At the r2SCAN level, Mo₆O₃Br₈ (Pm3̄m) shows an incompressibility of 52 GPa. At the HSE06 level, Ra₆TmAc(BO₃)₆ (R3̄) (remark: 4f levels left out) shows a calculated electronic band gap of 5.63 eV.